Computed values

rSCAN gives orthorhombic W-Ir-Cu compound W₂IrCu in Cmmm, no. 65 (remark: doubtful: it includes the strain energy of another functional's geometry) a heat of formation of 0.09 eV per atom.
DFT (LDA) gives orthorhombic LaNi₂PC in Cmcm, no. 63 (remark: doubtful: it includes the strain energy of another functional's geometry) a heat of formation of -0.48 eV per atom.
DFT (LDA) gives monoclinic Ti-Rh-Au compound Ti₄Rh₃Au₅ in C2/m, no. 12 a heat of formation of -0.47 eV per atom.
DFT (LDA) gives Ge4S2SeTe in Cm a heat of formation of -0.25 eV per atom.
r²SCAN+rVV10 predicts that BaSrGe4As4 in P2/m has a heat of formation of -0.47 eV per atom.
mBEEF predicts that orthorhombic Ge₈SiC in Imm2, no. 44 (remark: doubtful: it includes the strain energy of another functional's geometry) has a heat of formation of 0.27 eV per atom.
r²SCAN-L predicts that tetragonal Zr-In-Ga compound Zr₂InGa in P4/mmm, no. 123 has a heat of formation of -0.45 eV per atom.
DFT-r2SCAN predicts that monoclinic AlGaAsSb in Cc, no. 9 has a heat of formation of -0.38 eV per atom.
GAM predicts that InGaScP3 in P63mc has a heat of formation of -0.28 eV per atom.
DFT-r2SCAN gives Co2Ir2Sb4TeSe3 in P1 a heat of formation of -0.37 eV per atom.
N12 predicts that cubic Ca-Sc-Zn compound CaScZn₄ in F4̄3m, no. 216 has a heat of formation of -0.23 eV per atom.
DFT-r2SCAN gives Sn4SSe2Te in P4/mmm a heat of formation of -0.34 eV per atom.
DFT (LDA) predicts that MoVW2 in F-43m has a heat of formation of -0.10 eV per atom.
vdW-DF-cx predicts that tetragonal Ba-Ca-Al compound BaCa₂Al in P4/mmm, no. 123 has a heat of formation of -0.08 eV per atom.
MACE-MPA-0 (machine-learned potential) predicts that chalcopyrite CdSnSb₂ has a heat of formation of -0.04 eV per atom.
DFT (LDA) gives monoclinic C₂HgN₂Se₂ in P2₁/c, no. 14 (remark: doubtful: it includes the strain energy of another functional's geometry) a heat of formation of 0.46 eV per atom.
PET-OMat-S (machine-learned potential) gives hexagonal yttrium nickel silicide YNiSi in P6₃/mmc, no. 194 a heat of formation of -0.80 eV per atom.
mBEEF predicts that cubic Ca₆SnSe₂S₆ in Fm3̄m, no. 225 has a heat of formation of -1.94 eV per atom.
DFT-HSE06 predicts that Ca2HfZrSb4 in P2/m has a heat of formation of -0.91 eV per atom.
DFT (LDA) predicts that trigonal Cd₂Zn₂S₃Te in P3m1, no. 156 has a heat of formation of -0.60 eV per atom.
PET-OMat-S (machine-learned potential) predicts that rhombohedral vanadium gallium nitride V₂GaN in R3̄m, no. 166 has a heat of formation of -0.74 eV per atom.
AM05 gives YAlSbAsO8 in I-4m2 a heat of formation of -1.83 eV per atom.
DFT-PBEsol gives orthorhombic TaVNb₂W₂C₆ in Amm2, no. 38 a heat of formation of -0.34 eV per atom.
rev-vdW-DF2 gives tetragonal La-Cu-Al compound La₄CuAl in P4/mmm, no. 123 (remark: doubtful: it includes the strain energy of another functional's geometry) a heat of formation of -0.14 eV per atom.